Within r2SCAN+U, rhombohedral Mg₂MnO₆Sn (R3) (temp. 300 K) is found to have a median heat-carrier MFP of 91 nm, a median group velocity of heat-carrying phonons of 4.3 km/s and a median phonon lifetime (heat-carrying modes) of 17 ps.
Within r2SCAN + SOC, Bi4GeTe6S (P-3m1) (remark: The undoped crystal's own electrons and holes change the coefficient by 10 μV/K or more up to 10¹⁹ per cm³ at 300 K, up to 10²⁰ at 600 K and up to 10²⁰ at 900 K, and the second set's often at heavier doping and lower temperature too. Those values, of which some even have their sign reversed, hang on the gap, and on giving electrons and holes the same relaxation time. r2SCAN usually makes a gap too narrow. HSE06 gives these bands a gap of 0.07 eV) is found to have an intrinsic carrier concentration n_i at T = 300 K of 2.8e+18 cm^-3, an intrinsic carrier concentration n_i at T = 600 K of 1.4e+19 cm^-3 and an intrinsic carrier concentration n_i at T = 900 K of 3.8e+19 cm^-3.
Within r2SCAN+U+rVV10, monoclinic Cl₆KMgTi (C2/c) is found to have a K RMS displacement per axis at 0 K of 0.067 Å, a Mg RMS displacement per axis at 0 K of 0.065 Å, a Ti RMS displacement per axis at 0 K of 0.052 Å and a Cl RMS displacement per axis at 0 K of 0.067 Å.
orthorhombic NNbO₂Sr (Ima2) was studied in DFT (r2SCAN), where its Nb–N nearest-neighbor distance equals 1.84 Å, its Nb–O nearest-neighbor distance equals 1.95 Å and its Sr–O nearest-neighbor distance equals 2.57 Å.
Within r2SCAN+U, monoclinic O₁₂SrV₇ (C2/m) is found to have a ΔE_f of -2.52 eV atom⁻¹.
orthorhombic SiTa₅ (Cmmm) was studied in DFT (r2SCAN), where its v_F,rms equals 0.43 ×10⁶ m/s, its logarithmic average phonon frequency ω_log equals 13 meV, its coupling-weighted RMS phonon energy equals 16 meV, its product λ⟨ω²⟩ of electron-phonon coupling strength and mean-square phonon energy equals 110 meV², its phonon energy at 50% of the integrated e-ph coupling strength λ equals 14 meV and its maximum phonon energy equals 39 meV.
calciotantite (CaO₁₁Ta₄) (temp. 300 K) was studied in DFT (r2SCAN), where its phonon frequency below which 50% of the heat is carried equals 56 cm⁻¹ and its phonon frequency below which 90% of the heat is carried equals 261 cm⁻¹.
Within HSE06 + SOC, electrons in the conduction band of monoclinic O₁₉Sr₇W₄ (C2/m) is found to have a Seebeck coefficient (1e+18 cm⁻³ doping, 600 K) of -706 μV K⁻¹, a Seebeck coefficient (1e+19 cm⁻³ doping, 600 K) of -507 μV K⁻¹, a Seebeck coefficient (1e+20 cm⁻³ doping, 600 K) of -309 μV K⁻¹ and a Seebeck coefficient (1e+21 cm⁻³ doping, 600 K) of -111 μV K⁻¹.